Q: What does PBEsol give for substitutional zinc on the magnesium site in MgYRh (Pnma, No. 62) (sublattice concentration 1/8)?
A: The substitution energy is -0.22 eV.

Q: What does r²SCAN give for zinc-blende AlSb?
A: The theoretical widest gap in the density of states around EF is 1.503 eV and the theoretical E_LUMO − E_HOMO is 1.503 eV.
In the lab, it shows a band gap of 1.58 eV (sphalerite, 300 K, indirect).

Task: estimate the r²SCAN+SOC result for CaScPt2Al(100) surface (I-4m2, No. 119) (10.4 Å thick).
Answer: D(E) averaged from about 0.2 eV below to about 0.2 eV above EF 0.517 states/eV per atom

Task: estimate the r²SCAN result for V substituting for Mn in MnFe2Al (Fm-3m) (1 in 8) (remark: not the ground state; doubtful).
Answer: unit-cell parameter a 5.840 angstrom, doped-site bond distance d_avg, averaged over the 8 nearest neighbours 2.498 angstrom and change in cell volume per atom -0.067 %

Q: What does r²SCAN give for Nb5S2(110) surface (I4/mmm, No. 139) (7.1 Å thick)?
A: The D(E) averaged from about 0.2 eV below to about 0.2 eV above EF is 0.973 states/eV per atom.

Q: What does r²SCAN+rVV10 give for the (11-20) surface of 2H-BaNiO3 (P63/mmc) (11.2 Å film)?
A: The IP is 5.08 eV.

Task: estimate the r²SCAN result for a neutral aluminum vacancy in TaPtAl (F-43m, No. 216) (24-site supercell, all Δμ = 0 relative to the elemental phases).
Answer: formation energy 4.35 eV

Q: What does LDA give for In4AlP4Sb(100) surface (Imm2, No. 44) (8.4 Å thick)?
A: The IP is 4.82 eV.